{"compound": "reconstructed clean monoclinic HfO2(001) after O → 2 Cl replacement at a density of 2.8 per nm²", "system": "recoil ejection of HfCl2 from the surface, collective outward surface-normal recoil of 11.56 eV on HfCl2 with its co-shared ligands, 3 Hf-O and 2 Cl-Hf substrate bonds, Hf 2.27 Å below the highest atom, 1.06 nm² cell, 0 K, one trajectory, ejecta = kicked atoms and ligands that came along, less those that separated", "method": "r2SCAN molecular dynamics", "remark": "may be off, as the trajectory didn't conserve energy well", "M_frag (atomic spheres) at 20.04 fs [μB]": 0.00, "M_frag (atomic spheres) at 38.04 fs [μB]": 0.00, "M_frag (atomic spheres) at 62.04 fs [μB]": 0.00, "M_frag (atomic spheres) at 92.04 fs [μB]": 0.00, "M_frag (atomic spheres) at 131.04 fs [μB]": 0.00, "M_frag (atomic spheres) at 182.04 fs [μB]": 0.00}